Computed values

* Ag4Pt5B (P31m, trigonal): r²SCAN net magnetization 0.00 Bohr magnetons per atom
* CuIrNi6 (P4/nmm, tetragonal): r²SCAN net magnetization 0.64 Bohr magnetons per atom
* Fe3BO6 (Pnma): r2SCAN+U net magnetization 0.00 Bohr magnetons per atom
* TlZr12MgC6Te4 (P-6, hexagonal): r²SCAN net magnetization 0.00 Bohr magnetons per atom
* Rb3AuSe2 (R-3c): r2SCAN+rVV10 net magnetization 0.00 Bohr magnetons per atom
* Ta7Sb (Im-3m, cubic): r²SCAN net magnetization 0.00 Bohr magnetons per atom
* CaMgGa2 (I-42d): r2SCAN+rVV10 net magnetization 0.00 Bohr magnetons per atom
* Lu2O2(CN2) (P-3m1): r²SCAN net magnetization 0.00 Bohr magnetons per atom
* Y2Lu2Ge3 (I2_13, cubic): r²SCAN net magnetization 0.00 Bohr magnetons per atom
* IrK3O5 (Immm, orthorhombic): r²SCAN (remark: the magnetic order is undecided) net magnetization 0.22 Bohr magnetons per atom
* Hf3AsN3 (P-31m, trigonal): r²SCAN net magnetization 0.00 Bohr magnetons per atom
* Zn4Pd6Rh4CsAs4 (P4/mmm, tetragonal): r2SCAN+rVV10 net magnetization 0.00 Bohr magnetons per atom
* CdZn4Be3Se8 (P1): r²SCAN net magnetization 0.00 Bohr magnetons per atom
* Al2NiCa (Cmcm, orthorhombic): r2SCAN+rVV10 net magnetization 0.00 Bohr magnetons per atom
* InZnMg2LiO5 (P1, triclinic): r²SCAN net magnetization 0.00 Bohr magnetons per atom
* ZnP6ON10 (C2/m, monoclinic): r2SCAN+rVV10 net magnetization 0.00 Bohr magnetons per atom